Simulation summary

compound  space group  case  method  remark  result  measured
MoP2  P-6m2  -  PBEsol  -  highest Γ-point phonon frequency of the simulation cell 552.6 cm-1  -
MgCdZnSe3  Cm  -  r2SCAN  -  highest Γ-point phonon frequency of the simulation cell 308.9 cm-1  -
Cs2RbKI4  Cmmm  -  r²SCAN+D4  -  highest Γ-point phonon frequency of the simulation cell 90.10 cm-1; mixing energy relative to Rb3KI4 and Cs3KI4 in the Cmmm structure 12.29 meV/atom  -
stannite Ag2CoSnS4  -  (100) biaxial strain, ε = +0.8%  HSE06  -  highest Γ-point phonon frequency of the simulation cell 358.3 cm-1; highest spin magnetic moment among all atomic sites 2.594 Bohr magnetons; strain energy 0.465 meV/atom; mean in-plane normal stress in the tension-positive convention 0.405 GPa  -
LuScB4  Pmmm  -  PBEsol  doubtful  highest Γ-point phonon frequency of the simulation cell 765.5 cm-1  -
AlGa2PAs2  I-4m2  -  HSEsol  -  highest Γ-point phonon frequency of the simulation cell 403.6 cm-1  -
SnSi3  Pmm2  -  LDA  -  highest Γ-point phonon frequency of the simulation cell 493.3 cm-1  -
MnTe  Cmc21  +2.4% biaxial strain in the (100) plane, other dimensions held  PBEsol  -  highest Γ-point phonon frequency of the simulation cell 186.2 cm-1; highest spin magnetic moment among all atomic sites 4.209 Bohr magnetons; strain energy 9.190 meV/atom; mean in-plane normal stress in the tension-positive convention 2.028 GPa  unstrained MnTe (NiAs type, P63/mmc): ordered moment = 5 μB (for Mn)